DFT results

According to PBE+D3(BJ), mitrofanovite Pt3Te4 (space group R-3m) has a DOS near EF (about ±0.2 eV) of 0.328 states/eV per atom.
According to PW91, W3MoC4 (space group Amm2) (+0.75% uniaxial strain along [100]) has a DOS near EF (about ±0.2 eV) of 0.172 states/eV per atom.
At the RPBE level, potassium silver bismuth antimonide (K2AgBiSb2) (space group P-4m2) (remark: doubtful) shows a DOS near EF (about ±0.2 eV) of 0.162 states/eV per atom.
At the DFT-PBE level, C49 titanium disilicide (space group Cmcm) (ε_biax = +1% in the (010) plane) shows a DOS near EF (about ±0.2 eV) of 0.279 states/eV per atom, an energy relative to the unstrained structure of 2.876 meV/atom and an average in-plane stress (tensile positive) of 3.280 GPa.
At the DFT (LDA) level, barium lead hydride (BaPbH4) (space group P-6m2) (same cell size and shape as SrPbH4) shows a DOS near EF (about ±0.2 eV) of 0.052 states/eV per atom.
At the TPSS level, CoCu2 intermetallic (space group P-3m1) shows a DOS near EF (about ±0.2 eV) of 0.640 states/eV per atom, a ⟨vF⟩ of 4.572 10⁵ m/s, a DOS spin polarization near EF of -49.38 % and a maximum local spin moment of 1.526 μ_B.
At the DFT-r2SCAN level, TiW3 intermetallic (space group C2/m) (uniaxial [010] strain of +2%) shows a DOS near EF (about ±0.2 eV) of 0.690 states/eV per atom, an energy relative to the unstrained structure of 4.565 meV/atom and a uniaxial normal stress (compression negative) of 4.728 GPa.
At the DFT (LDA) level, Ti3Al5 (space group Pmmm) (+2% uniaxial strain along [100], other dimensions held) shows a DOS near EF (about ±0.2 eV) of 0.599 states/eV per atom.